Simulation summary

compound; space group; system; theory; remark; result
bare W(110); -; "reaction MoOCl4 → MoOCl3* + Cl* at a full inhibitor layer of butanethiol (bound by BuSH → C4H9* + S* + ½ H2; 2.7 per nm²), 1.48 nm² cell"; rev-vdW-DF2//r2SCAN+rVV10; "not checked against measurements; the inhibitors move aside, over an unknown barrier"; reaction energy from the separated reactants to the adsorbed products -2.82 eV
a-InGaO (In:Ga = 1:1); -; hydroxyl's O at interstitial H (charge +1); r2SCAN ΔSCF; "a learned potential made the glass; without the cell's charged background, about 0.2 eV higher per unit of positive charge; some sites include a lasting rearrangement of the glass"; average O 1s binding energy of the 4 sites bonded to 1 In and 1 Ga minus the average for O in the defect-free film 1.10 eV
gaseous SiOCl2; -; name: dichlorooxosilicon; ωB97X-D3(BJ); -; "interatomic distance d(Si-O) 1.505 Å; distance between the central Si atom and a coordinating Cl atom 2.002 Å; chlorine–silicon–chlorine angle 108 deg; angle Cl-Si-O 126 deg"
hexagonal AlN; P6_3mc; decohesion at a (10-10) layer of interstitial hydrogen atoms, wurtzite structure, 6.47 H per nm² or 1 per primitive cell of the plane, neutral cell, cut between atomic planes 1.79 Å apart, with Al and N outermost on both sides; HSE06 on r2SCAN geometries; "not checked against measurements; may depend on the slab's thickness"; "change in relaxed work of separation per H atom (bulk-to-surface segregation energy, negative if embrittling) -3.18 eV; relative change in relaxed cleavage energy compared with the pristine crystal -70.7 %; Griffith work of fracture after relaxation (both fracture surfaces together) 1.369 J m-2"
the reaction SiH2I* → SiHI* + H* on Si-terminated CoSi2(111); -; -; optB88-vdW//rev-vdW-DF2; not checked against measurements; reaction energy with each species adsorbed separately -0.21 eV
monoclinic As2Te3; -; silicon interstitial (Si_i), with the pure elements as reservoirs; rev-vdW-DF2 with HSE06 band edges; "a lower state may be missing; not checked against measurements"; "formation energy with the Fermi level at midgap 0.76 eV; thermodynamically stable charge state at EF = E_VBM + Eg/2 2 e"
tetragonal BaMg2Sn2; P4/nmm; r2SCAN structure; r2SCAN + Boltzmann transport with a constant mean free path; "this method missed its lab check; may not be converged; so anisotropic that a polycrystal's value can lie far from the mean"; "apparent carrier conc. n_Hall at 295 K (from magnitude of avg. RH) 2.46 ×10²² cm⁻³; μH/λ at 295 K (mean free path λ in nm) 0.509 cm² V⁻¹ s⁻¹"
C; Fd-3m; interstitial Cr; HSE06; "a lower state may be missing; less sure for a partly filled d or f shell; the host's gap may be too narrow; this method missed its lab check"; "transition level ε(+2/+1) measured from the VBM 0.32 eV; transition level ε(+2/+1) measured down from the CBM 4.98 eV; transition level ε(+1/0) measured from the VBM 1.30 eV; transition level ε(+1/0) measured down from the CBM 4.00 eV; transition level ε(0/-1) measured from the VBM 3.76 eV; transition level ε(0/-1) measured down from the CBM 1.54 eV"
bare bixbyite Y2O3(111); -; "surface Y atom (bonded to 5 O, and to Cl of the adsorbate; 1.1 Å below the adsorbate-free surface's top heavy atom) beside reacted MoO2Cl2 (split into ClMoO2 (on O and Y) and Cl (on Y)), coverage 0.52 per nm²"; r2SCAN ΔSCF on r2SCAN+rVV10 geometries; "its lab check passed, but had no case like this; its calibration, in a metal, may not carry over; other products may be lower; less sure for a transition metal in a compound"; EB(Y 3d5/2) (adsorbate-free surface E_vac = 0, calibrated to one experimental line) 161.51 eV
MoO2Br2* + Si* → MoO2Br* + SiBr* on Si-terminated tetragonal MoSi2(112); -; -; optB88-vdW//rev-vdW-DF2; "this method puts whole depositions too far uphill; the surface itself rearranges"; reaction energy with each species adsorbed separately -0.41 eV
yttrium aluminum garnet (Y3Al5O12); -; phosphorus at the aluminum position (PAl), on the 24d site with 4 O neighbours at a mean 1.77 Å, with the pure elements as reservoirs; HSE06; not checked against measurements; "formation energy with the Fermi level at midgap 1.73 eV; thermodynamically stable charge state at EF = E_VBM + Eg/2 2 e; E_form at the VBM (q = +2) -4.57 eV; E_form at the VBM (q = 0) 5.79 eV"
hexagonal CaRh3B2; P6/mmm; r2SCAN structure; HSE06 + Boltzmann transport with a constant mean free path; the same calculation in r2SCAN missed its lab check; "apparent carrier conc. n_Hall at 295 K (from magnitude of avg. RH) 2.22 ×10²² cm⁻³; μH/λ at 295 K (mean free path λ in nm) 1.13 cm² V⁻¹ s⁻¹"